Simulation summary

Compound; Symmetry; Method; Mean distance from Ba to its 14 nearest neighbours [Å]; Mean distance from Sr to its 14 nearest neighbours [Å]
BaSrLa2Au4Sn4; C2/m; GGA-PBEsol; 3.698; 3.685